Simulation summary

We ran G0W0@ωB97X-D3(BJ)//ωB97X-D3(BJ) on gaseous La(SiH3)3 (name: tris(silyl)lanthanum) (remark: not checked against measurements) and found that its binding energy of occupied level 1 (counted from the highest, with levels of like energy grouped) is 8.3 eV, its binding energy of occupied level 2 (counted from the highest, with levels of like energy grouped) is 8.5 eV, its binding energy of occupied level 3 (counted from the highest, with levels of like energy grouped) is 8.9 eV, its binding energy of occupied level 4 (counted from the highest, with levels of like energy grouped) is 11.8 eV, its binding energy of occupied level 5 (counted from the highest, with levels of like energy grouped) is 12.3 eV and its binding energy of occupied level 6 (counted from the highest, with levels of like energy grouped) is 12.7 eV.